1. CuGe7V8O32 (Cm): r2SCAN+U bulk modulus B 232 GPa
2. Na2Ba2(O2)3 (P21/c): r2SCAN meta-GGA bulk modulus B 63 GPa
3. AgHgCd2InTeS4 (P1): r2SCAN+rVV10 bulk modulus B 56 GPa
4. Mg5PtIn (P4/mmm): r2SCAN meta-GGA bulk modulus B 57 GPa